DFT results

alpha-GeSe, Sr(Ge) center, Δμi = 0 for all elements, relative to the elemental phases; rev-vdW-DF2 with HSE06 band edges (remark: not checked against measurements); defect formation enthalpy with the Fermi energy at midgap -3.21 eV; defect charge state q (EF at midgap) 0.00 e